{"compound": "AuPdSn", "space_group": "Imm2", "method": "HISS+SOC", "remark": "doubtful: it relaxed to a cell whose proportions differ from the given one's by over 8%", "calculated band gap [eV]": 0.00}
{"compound": "Ba2Pb3SnS6", "space_group": "C2", "method": "GGA-PBEsol", "calculated band gap [eV]": 1.07}
{"compound": "HfTiNb2Se8", "space_group": "C2/m", "method": "rVV10", "calculated band gap [eV]": 0.00}
{"compound": "CaInPd2", "space_group": "P4/mmm", "method": "HSE12", "calculated band gap [eV]": 0.00}
{"compound": "VClBr3", "space_group": "Pmn2_1", "system": "2 GPa", "method": "sX-LDA", "calculated band gap [eV]": 1.69}
{"compound": "HfZr2", "space_group": "P-62m", "expt.": "HfZr2 (phase not stated): band gap 0 eV (a metal, no gap)", "method": "WC", "calculated band gap [eV]": 0.00}
{"compound": "Cd4Zn2Se5Te", "space_group": "P3m1", "system": "0.5 GPa", "method": "HSE", "calculated band gap [eV]": 0.78}
{"compound": "Kr", "space_group": "Pm-3n", "expt.": "Kr (solid, Fm-3m): band gap 11.7 eV (20 K, optical absorption)", "method": "HSE06+D3", "calculated band gap [eV]": 8.45}
{"compound": "BaAu2P4", "space_group": "Fddd", "system": "+2% biaxial strain in the (010) plane, other dimensions held", "method": "LDA", "remark": "doubtful: the gap is so narrow that the bands may be crossed or inverted", "calculated band gap [eV]": 0.04}
{"compound": "CsRbAl2S4", "space_group": "C2", "system": "-1% uniaxial strain along [010]", "method": "GGA-PBEsol", "calculated band gap [eV]": 3.34}
{"compound": "Ba5In", "space_group": "P4/mmm", "system": "+2.4% biaxial strain in the (100) plane, other dimensions held", "method": "rev-vdW-DF2", "calculated band gap [eV]": 0.00}
{"compound": "rocksalt magnesium selenide", "space_group": "Fm-3m", "expt.": "MgSe (zinc blende, F-43m): band gap 4.05 eV (300 K)", "method": "SCAN0", "calculated band gap [eV]": 3.78}